First-principles data

Crystal & Symmetry & Method & Result \\
\hline
Ag$_5$Ga & C2/m, monoclinic & phonons alone in r²SCAN, at 300 K & mean free path of electrons at 300 K in r2SCAN, with any correction for spin-orbit coupling 14.8 nm; phonon-limited resistivity at 300 K in r2SCAN, with any correction for spin-orbit coupling 7.19 μΩ cm \\
NiIr2 & Immm & the Boltzmann equation for a metal (on r²SCAN's electron-phonon coupling, with PBEsol's spin-orbit correction) & mean free path of electrons at 300 K in r2SCAN, with any correction for spin-orbit coupling 5.1 nm; phonon-limited resistivity at 300 K 13.48 μΩ cm; resistivity at 300 K of a square wire 8 nm wide in r2SCAN, with any correction for spin-orbit coupling 16.9 μΩ cm; Drude lifetime of the electrons at 300 K in r2SCAN, with any correction for spin-orbit coupling 10.9 fs; ratio of the highest to the lowest resistivity by direction in r2SCAN, with any correction for spin-orbit coupling 1.38; phonon-limited resistivity at 300 K along the best direction in r2SCAN, with any correction for spin-orbit coupling 11.59 μΩ cm \\
Sc$_2$ZnN & Cmcm, orthorhombic & phonons alone in r²SCAN, at 300 K & mean free path of electrons at 300 K in r2SCAN, with any correction for spin-orbit coupling 5.8 nm; phonon-limited resistivity at 300 K in r2SCAN, with any correction for spin-orbit coupling 40.48 μΩ cm \\
TaNiGe & Pnma, orthorhombic & the Boltzmann equation for a metal (on r²SCAN's electron-phonon coupling, with PBEsol's spin-orbit correction) & mean free path of electrons at 300 K in r2SCAN, with any correction for spin-orbit coupling 3.6 nm; phonon-limited resistivity at 300 K 58.70 μΩ cm; resistivity at 300 K of a square wire 8 nm wide in r2SCAN, with any correction for spin-orbit coupling 58.9 μΩ cm; Drude lifetime of the electrons at 300 K in r2SCAN, with any correction for spin-orbit coupling 10.7 fs; ratio of the highest to the lowest resistivity by direction in r2SCAN, with any correction for spin-orbit coupling 1.69; phonon-limited resistivity at 300 K along the best direction in r2SCAN, with any correction for spin-orbit coupling 43.04 μΩ cm \\
Sc3HfN4 & Pm-3m & the Boltzmann equation for a metal (on r²SCAN's electron-phonon coupling, with PBEsol's spin-orbit correction) & mean free path of electrons at 300 K in r2SCAN, with any correction for spin-orbit coupling 16.4 nm; phonon-limited resistivity at 300 K 11.31 μΩ cm; resistivity at 300 K of a square wire 8 nm wide in r2SCAN, with any correction for spin-orbit coupling 25.4 μΩ cm; Drude lifetime of the electrons at 300 K in r2SCAN, with any correction for spin-orbit coupling 16.9 fs; ratio of the highest to the lowest resistivity by direction in r2SCAN, with any correction for spin-orbit coupling 1.00; phonon-limited resistivity at 300 K along the best direction in r2SCAN, with any correction for spin-orbit coupling 11.31 μΩ cm \\
LaGeBi & Cmcm, orthorhombic & the Boltzmann equation for a metal (on r²SCAN's electron-phonon coupling, with PBEsol's spin-orbit correction) & mean free path of electrons at 300 K in r2SCAN, with any correction for spin-orbit coupling 8.0 nm; phonon-limited resistivity at 300 K in r2SCAN, with any correction for spin-orbit coupling 34.23 μΩ cm; resistivity at 300 K of a square wire 8 nm wide in r2SCAN, with any correction for spin-orbit coupling 45.1 μΩ cm; Drude lifetime of the electrons at 300 K in r2SCAN, with any correction for spin-orbit coupling 10.9 fs; ratio of the highest to the lowest resistivity by direction 6.75; phonon-limited resistivity at 300 K along the best direction 22.09 μΩ cm \\
AuInAl & P4/nmm & the Boltzmann equation for a metal (on r²SCAN's electron-phonon coupling, with PBEsol's spin-orbit correction) & mean free path of electrons at 300 K in r2SCAN, with any correction for spin-orbit coupling 16.4 nm; phonon-limited resistivity at 300 K 8.29 μΩ cm; resistivity at 300 K of a square wire 8 nm wide in r2SCAN, with any correction for spin-orbit coupling 22.5 μΩ cm; Drude lifetime of the electrons at 300 K in r2SCAN, with any correction for spin-orbit coupling 13.1 fs; ratio of the highest to the lowest resistivity by direction in r2SCAN, with any correction for spin-orbit coupling 1.28; phonon-limited resistivity at 300 K along the best direction in r2SCAN, with any correction for spin-orbit coupling 7.69 μΩ cm \\
HfZr7 & Immm & the Boltzmann equation for a metal (on r²SCAN's electron-phonon coupling, with PBEsol's spin-orbit correction) & mean free path of electrons at 300 K in r2SCAN, with any correction for spin-orbit coupling 1.6 nm; phonon-limited resistivity at 300 K 144.82 μΩ cm; resistivity at 300 K of a square wire 8 nm wide in r2SCAN, with any correction for spin-orbit coupling 149.3 μΩ cm; Drude lifetime of the electrons at 300 K in r2SCAN, with any correction for spin-orbit coupling 4.5 fs; ratio of the highest to the lowest resistivity by direction in r2SCAN, with any correction for spin-orbit coupling 1.27; phonon-limited resistivity at 300 K along the best direction in r2SCAN, with any correction for spin-orbit coupling 130.48 μΩ cm \\
Zr$_4$CuO$_2$ & Cmcm, orthorhombic & phonons alone in r²SCAN, at 300 K & mean free path of electrons at 300 K in r2SCAN, with any correction for spin-orbit coupling 3.6 nm; phonon-limited resistivity at 300 K 54.71 μΩ cm \\
Ta$_5$N$_6$ & P6$_3$/mcm, hexagonal & the Boltzmann equation for a metal (on r²SCAN's electron-phonon coupling, with PBEsol's spin-orbit correction) & mean free path of electrons at 300 K in r2SCAN, with any correction for spin-orbit coupling 1.3 nm; phonon-limited resistivity at 300 K in r2SCAN, with any correction for spin-orbit coupling 156.53 μΩ cm; resistivity at 300 K of a square wire 8 nm wide in r2SCAN, with any correction for spin-orbit coupling 132.0 μΩ cm; Drude lifetime of the electrons at 300 K 3.67 fs; ratio of the highest to the lowest resistivity by direction in r2SCAN, with any correction for spin-orbit coupling 1.50; phonon-limited resistivity at 300 K along the best direction in r2SCAN, with any correction for spin-orbit coupling 121.73 μΩ cm \\